Computed values

Within r2SCAN+rVV10, a vacuum-separated Hf₀.₅Zr₀.₅O₂ (011) slab containing 5 cation planes and constructed from the antipolar orthorhombic structure (space group Pbca) (pristine surface, alternating planes of hafnium and zirconium, indexed using lattice parameters 10.0, 5.2 and 5.1 Å) (remark: not checked against measurements; it may have no barrier to the lower form; only metastable) is found to have a surface energy σ (mean of both faces) of 2.07 J/m², a relative energy ΔE referenced to monoclinic P21/c bulk of 965.4 meV per cation, a relative energy (vs. this slab's lowest-energy structure found) of 15 meV per cation and a vacuum-level difference ΔE_vac between the two sides (absolute value) of 0.57 eV. a free-standing (100) film of 8 cation layers cut from non-polar orthorhombic (Pbcn) HfO2 (indexed on a 4.9 × 5.7 × 5.2 Å cell, bare) was studied in LDA on r2SCAN+rVV10 geometries (remark: not checked against measurements), where its surface energy σ (mean of both faces) equals 2.13 J/m², its relative energy ΔE referenced to monoclinic P21/c bulk equals 678.8 meV per cation, its bulk energy difference ΔE, parent phase minus monoclinic (P21/c) phase equals 184.9 meV per cation and its vacuum-level difference ΔE_vac between the two sides (absolute value) equals 0.00 eV. Within r2SCAN+rVV10, a Pca2_1 ZrO₂ (110) slab in vacuum (8 cation layers) (polar c axis, coverage of 1 HF per 37 Å² on each face) (remark: not checked against measurements) is found to have a surface energy σ (mean of both faces, relative to the crystal and free HF at 0 K) of 0.67 J/m², a ΔE vs. bulk m-phase (P21/c) and free HF at 0 K of 229.2 meV per cation, a bulk energy difference ΔE, parent phase minus monoclinic (P21/c) phase of 34.8 meV per cation and an average adsorption energy E_ads per HF molecule, referenced to the clean slab (negative if favourable) of -2.818 eV. Within PBEsol on r2SCAN+rVV10 geometries, a free-standing (10-10) film of 9 cation layers cut from α (corundum, R-3c) Al2O3 (indexed on a 4.8 × 4.8 × 13.0 Å cell, bare) (remark: not checked against measurements) is found to have a surface energy σ (mean of both faces) of 2.30 J/m², an energy relative to the bulk α (corundum, R-3c) phase of 490.7 meV per cation and a vacuum-level difference ΔE_vac between the two sides (absolute value) of 0.00 eV. a freestanding anatase (I41/amd) TiO₂ (112) slab with 6 cation layers (with 3 adsorbed HF per face in a 29 Å² surface unit cell) was studied in one-shot HSE06 on r2SCAN+rVV10 orbitals and geometries (remark: not checked against measurements), where its surface energy σ (mean of both faces, relative to the crystal and free HF at 0 K) equals -0.93 J/m² and its average adsorption energy E_ads per HF molecule, referenced to the clean slab (negative if favourable) equals -1.086 eV.